## Ni2MnGa [I4/mmm], (100) surface, 3.7 Å film
PBEsol results
mean distance to the nearest neighbour: 2.408 Å
distance between the film's outermost nuclei: 2.209 Å
shortest distance between two atoms: 2.405 Å

## ordered As2Te1.5Se1.5, atomically thin sheet
PBEsol results
mean distance to the nearest neighbour: 2.480 Å
height between the outermost atoms: 3.098 Å
lattice constant a: 4.203 Å
lattice constant b: 12.46 Å
mean distance from Se to its 2 nearest neighbours: 2.445 Å
mean distance from Te to its 2 nearest neighbours: 2.652 Å